| Formula | System | Theory | Remark | Charge state stable throughout the band gap of GaN [e] |
|---|---|---|---|---|
| Ga dangling bond (backed by three N) with Mg in place of the Ga near the interface of HfO2 on GaN(0001) | 0.7 Å into the GaN from interface 1, the Ga face, (0001), of GaN against HfO2 | DFT-HSE06 | one site in one model; shallow levels aren't counted | 0.00 |
| Ga dangling-bond site backed by three N and substituted with Zn, near the interface of SiO2 on the polar orientations of GaN | 0.6 Å into the GaN from interface 1, the Ga face, (0001), of GaN against SiO2 | DFT-HSE06 | one site in one model; shallow levels aren't counted | 0.00 |
| Ge_Ga substitutional defect near the Si3N4/GaN interface, polar-face model | 3.2 Å into the GaN from interface 1, the Ga face, (0001), of GaN against Si3N4 | DFT-r2SCAN | one site in one model; shallow levels aren't counted | 1 |
| Al-for-Ga substitution near the interface of pseudomorphic Al0.25Ga0.75N on GaN(0001) | 1.6 Å into the GaN from interface 2, the N face, (000-1), of GaN against Al0.25Ga0.75N, at a site bonded to 4 N | DFT-HSE06 | one site in one model; shallow levels aren't counted | 0.00 |
| Al2O3/GaN(0001) with Mg_Ga near the interface | 0.6 Å into the GaN from interface 1, the Ga face, (0001), of GaN against Al2O3 | DFT-r2SCAN | one site in one model; shallow levels aren't counted | -1 |